Formula	Space group	Method	Remark	Result
cubic RbNaMg2H6	#225	DFT-r2SCAN	-	mean atomic volume 13 Å3/atom
orthorhombic CaAl4	#74	DFT-r2SCAN	-	mean atomic volume 20 Å3/atom
tetragonal ErIr2Si2	#139	DFT-r2SCAN	4f moments left out	magnetic moment per atom 0.0 Bohr magnetons per atom
orthorhombic Al2CO	#26	DFT-HSE06	-	calculated smallest direct band-gap energy Eg,dir 3.62 eV